[r²SCAN+rVV10] SiHMe3 adsorbed on hydroxylated β-Ga2O3(010), with 5.8 terminal OH and 5.8 bridging OH per nm², associative (non-dissociative) adsorption at 0.73 nm⁻²: shortest bond from adsorbate H to surface Ga = 2.23 Å, largest change in Si-H bond length on adsorption = 0.020 Å